Calculated properties

Crystal & Symmetry & Case & Method & Remark & Result \\
\hline
a-InGaZnO$_4$ (6.9 OH/nm²) & - & band of the scissor of SiH2 bonded to two O (one mode per cell) at the reacting site after the step O-H* + O-SiH3* → (O)2SiH2* + H2 (earlier: SiH3(NiPr2) binds at O-H and loses NiPr2 as HNiPr2), 1.2 nm² surface cell & r2SCAN+rVV10 & such values missed their lab check in r2SCAN+rVV10; one small patch, and a learned potential made the glass; the product may have lower forms & ν̃_harm 997 cm^-1; ω$_{harm}$ (D in place of H) 723 cm^-1 \\
amorphous gallium zinc oxide with an atomic Ga:Zn ratio of 1:1 & - & O atom (neighbours Ga at 1.84 Å (which has 4 O), Zn at 1.93 Å (4 O), Zn at 2.12 Å (4 O), Zn at 2.20 Å (4 O)), sample 8, generated by quenching, no defect introduced, smeared by 1 eV, energy axis anchored to the peak position measured for ZnO & r2SCAN with a full core hole & such values missed their lab check; a learned potential made the glass & O K-edge onset energy (σ = 0.25 Mb) 532.55 eV; O K-edge absorption centroid position in the 528–548 eV window 538.55 eV; O K-edge XANES peak energy (peak 1 of 2) 534.9 eV; O K-edge XAS peak position (peak 2 of 2) 544.0 eV \\
Ge4SeS3 & P-1 & interstitial B, an ordered alloy & r2SCAN+rVV10 & this charge state isn't settled & Q$_{Bader}$(B), q = +3 1.27 e; Q$_{Bader}$(B), q = +2 1.21 e; Q$_{Bader}$(B), q = +1 0.95 e; Q$_{Bader}$(B), q = -2 0.08 e; Q$_{Bader}$(B), q = -3 0.00 e \\
cubic Y2O3 & Ia-3 & N on O's site next to a vacancy of Y, charge +1, spin 1/2, on the Y site with 6 O at a mean 2.28 Å, about C1 symmetry, nucleus: Y with 6 O at 2.22 to 2.44 Å and 1 N at 2.94 Å, 2.94 Å from the atom with the most spin & DD-PBE0 on HSE06 geometries & - & integrated spin magnetization in the atom's Voronoi volume 0.006 electrons \\
regular Sn-Al bond with added F near the interface of amorphous Al2O3 on SnO(001) & - & at a depth of 0.7 Å in the SnO from interface 1 & r2SCAN+rVV10 & one site in one model; one charge is only metastable; the passivant doesn't stay bonded at the defect; the same calculation in HSE06 missed its lab check & energy of the +1/-1 transition level relative to the valence-band edge of SnO -0.41 eV \\
diamond (carbon) & - & O$_{C}$-Sn$_{C}$ associate, global-minimum configuration found for each charge state & DFT-r2SCAN & - & algebraically smallest eigenvalue of P$_{ij}$, the elastic dipole tensor, in the 0 charge state (positive if the crystal expands) 24.7 eV; median of the three elastic dipole tensor eigenvalues for the defect with charge 0 (positive when the crystal tends to expand) 49.5 eV; largest principal value of the elastic dipole tensor in charge state 0 (positive for lattice expansion) 80.8 eV \\
an O dangling bond (backed by one Al) with added H near the interface of amorphous Al2O3 on monolayer MoS2 & - & 0.3 Å into the amorphous Al2O3 from interface 2 & HISS & one site in one model; includes a wider rearrangement of the stack; the carrier is trapped on other atoms nearby; a lower structure may be missing; a form with H as a separate proton is probably lower; not checked against measurements & detachment energy of hydrogen as a free atom, with the charge state staying at 0 4.93 eV \\
HfAl$_2$O$_5$ (amorphous) & - & one Ar atom & PBE0-D3(BJ) on r2SCAN+rVV10 geometries & not checked against measurements; a learned potential made the glass; in some cells the top is approximate, as no saddle converged, or one of the path's saddles is unconfirmed, so the barrier may be too low, or a lower path may be missing & median E$_a$ for permeation (highest transition state on the easiest route through the glass vs. the free gas, n = 5 cells) 5.16 eV \\
Pt-for-N substitution at one site 4.3 Å below the TiN(100) surface & - & - & RPBE on rescaled rev-vdW-DF2 geometries & the same calculation in rev-vdW-DF2 missed its lab check on pure metals & substitutional formation energy of Pt on the N site relative to bulk Pt and NH$_3$(g) − 3/2 H$_2$ 5.54 eV \\
the reaction Cu(Me-amd)* → Cu(CH3NC(CH2)NCH3)* + H* on Al/Cu-terminated θ-CuAl2(101) & - & Me-amd: N,N'-dimethylacetamidinate & harmonic transition-state theory on RPBE//rev-vdW-DF2 & - & log10 k$_{fwd}$ (s⁻¹) at 200 °C -5.5; log10 k$_{fwd}$ (s⁻¹) at 300 °C -2.5; log10 k$_{fwd}$ (s⁻¹) at 400 °C -0.4; log10 k$_b$ (s⁻¹ per site, unit coverages) at 300 °C 6.0; log10 of the reaction probability per gas-surface collision at 300 °C 0.0 \\
Si$_4$O$_5$N$_2$ (amorphous) & - & reaction Si-N + H2 → Si-H + H-N of one molecule with one Si-N bond, lowest obtained in a survey of bonds of the same type & r2SCAN+rVV10 & barely checked against measurements; a learned potential made the glass; probably about 0.2 eV too low, to judge by coupled cluster on molecules & energy of the activated complex relative to the free gas and the bare glass 1.23 eV \\
gaseous WCl5(NMe3)⁻ & - & triplet, anion of: pentachloro(trimethylamine)tungsten & ωB97X-D3(BJ) & - & Hirshfeld charge on W 0.36 e; lowest Cl Hirshfeld atomic charge -0.32 e; maximum Cl partial atomic charge (Hirshfeld) -0.26 e; Hirshfeld charge on the NMe3 ligand 0.02 e; integrated spin density on the W atom (Hirshfeld partitioning) 1.57; min. Hirshfeld spin on one Cl atom 0.06 \\
4H-carborundum & P6$_3$mc, #186 & Ti$_{Si}$-O$_{i}$ associate, 4H polytype, charge +1, spin 1/2, on the quasi-cubic site of Si, about Cs symmetry, nucleus: Ti with 1 O at 1.93 Å and 5 C at 1.97 to 2.83 Å, part of the defect, 2.35 Å from the atom with the most spin & DFT-HSE06 & not checked against measurements & nuclear quadrupole coupling constant C$_Q$ of ⁴⁷Ti 64.5 MHz; asymmetry of the EFG tensor 0.42 \\
gas-phase protonolysis CoCl2 + (CH3)2NNH2 → Co(CH3N(CH3)NH)Cl + HCl & - & - & PW6B95-D3(BJ)//ωB97X-D3(BJ) & the same calculation in ωB97M-V missed its lab check on transition metals' reaction enthalpies & enthalpy of reaction at 298 K 61.1 kJ mol⁻¹ \\
a-InGaZnO (In:Ga:Zn = 5:1:6) & - & In atom (with a share of the trapped electrons; neighbours O at 2.12, 2.15, 2.16, 2.22 and 2.52 Å; nearest metal Zn at 2.94 Å; 4.73 Å from the defect) at interstitial H (charge -1; as a hydroxyl; nearest metals In at 2.6 Å, In at 2.6 Å, In at 2.6 Å, Ga at 2.7 Å and Zn at 2.9 Å) & DFT-r2SCAN & not checked against measurements; a learned potential made the glass; it may ionize in a larger cell; metals trap two of the electrons, and in HSE06 such forms are almost never as stable as charge +1; includes a lasting rearrangement of the glass; without the cell's charged background, about 0.2 eV higher per unit of positive charge; with the core hole its sign may differ & initial-state indium 1s core-electron binding energy minus its mean value in the film without defects 0.00 eV; defect-induced initial-state shift in the In 1s binding energy of the same atom 0.00 eV \\
gaseous TiClI & - & name: chloroiodotitanium & binary-encounter-Bethe (BEB) theory on G0W0 levels//ωB97X-D3(BJ) & not checked against measurements & maximum of the total ionization cross section σ$_{ion}$(E) for electron collisions 13.0 Å²; electron energy at which the ionization cross section peaks 60 eV \\
short-circuited Pt(111)/wurtzite Al$_{0.67}$Sc$_{0.33}$N(0001)/Pt(111) capacitor & - & 8-cation-plane film, zigzag-chain ordered alloy, fcc Pt electrodes strained in-plane to match the film, sharp interfaces, single domain, Mo monolayer in place of the interfacial Pt plane of the top electrode, P directed toward the top interface & r2SCAN+rVV10 & the same calculation in HSE06 missed its lab check; an electrode reconstructed & n-type Schottky barrier with polarisation pointing away from the interface 1.81 eV; electron injection barrier at the electrode to which the polarization points 1.49 eV; hole Schottky barrier height with polarization pointing away from the interface 1.43 eV; hole Schottky barrier height with polarization pointing toward the interface 1.74 eV \\
SiO$_2$/4H-SiC(1-100) stack & - & Si atom (bonded to 1 H at 1.74 Å and 3 C at 1.81 to 1.86 Å; bonded to the added H; 1.4 Å into the 4H-SiC from the interface) at interstitial H (charge +1; 2.9 Å into the 4H-SiC from the interface) in a stack & r2SCAN ΔSCF on HSE06 geometries & atoms' shifts narrowly missed their lab check; one small model of the interface; a final state kept from drawing electrons into an empty level; the frozen core made Si's shifts 12% too large in test molecules & shift in the silicon 2p core-electron binding energy from its mean inside the pristine 4H-SiC 1.65 eV \\
niobium subnitride & P-31m, #162 & W$_{i}$ diffusion & RPBE on r2SCAN geometries & not checked against measurements; a lower path may be missing & migration energy in the (001) plane 2.10 eV; upper bound on the 3D migration barrier 2.25 eV \\
amorphous indium gallium oxide with an atomic In:Ga ratio of 1:1 & - & Ga atom (bonded to 4 O; 3.93 Å from the defect) at an O vacancy with one H 3.4 Å away (charge -1; as H on metal; the missing O was bonded to 3 In and 1 Ga; the metals nearest to the vacant site are In at 1.5 Å, In at 2.0 Å, Ga at 2.2 Å, In at 3.3 Å and Ga at 3.6 Å) & DFT-r2SCAN & not checked against measurements; a learned potential made the glass; metals trap two of the electrons, and in HSE06 such forms are almost never as stable as charge +1; without the cell's charged background, about 0.2 eV higher per unit of positive charge; with the core hole its sign may differ & initial-state gallium 1s core-electron binding energy minus its mean value in the film without defects -0.17 eV; defect-induced initial-state shift in the Ga 1s binding energy of the same atom -0.17 eV \\
reaction Ru(C6H6)* → Ru(cyclo[CCHCHCHCHCH])* + H* on Ru(0001) & - & - & harmonic transition-state theory on rev-vdW-DF2 & this method missed its lab check on barriers; an adsorbate's ring lies on the surface, and has nearly left its metal & log10 k$_b$ (s⁻¹ per site, unit coverages) at 300 °C 1.7 \\
diffusion of the interstitial O along the coincidence interface of tetragonal MoSi2(110) with Si-terminated 3C-SiC(111) & - & 4:9 supercell match, relative rotation 0.1°, with the strain (-2% and -2.3%) applied to SiC & RPBE & the same calculation in r2SCAN missed its lab check; an idealized interface & migration energy along [-111] 1.88 eV; migration energy in the plane, orthogonal to [-111] 1.88 eV; minimum migration barrier over directions, relative to the bulk value 1.07 eV; migration barrier in the easiest direction minus the bulk's, plus the segregation energy -2.98 eV \\
titanium disilicide & Cmcm, #63 & substrate-free layer, 0.71 nm thick, parallel to the (001) plane, 4-atomic-layer film with current flowing along [1-10] at 300 K & DFT-r2SCAN & not checked against measurements & ballistic-limit G/W 5.23 G₀/nm; ballistic conductance per unit cross-sectional area 0.569 ×10¹⁵ S/m²; bulk-normalized ballistic conductance per area 2.39; conductivity relative to bulk at the same constant relaxation time 3.11 \\
RP-phase Ba$_4$Hf$_3$O$_{10}$ & - & fully relaxed, space group I4/mmm, axes of the ideal Ruddlesden-Popper cell with a ≤ b & r2SCAN+rVV10 & this method missed its lab check & soft-mode fraction of the ionic dielectric tensor component ε$_{ion}$,aa 0.33; fraction of the b-axis ionic permittivity due to the soft mode 0.33 \\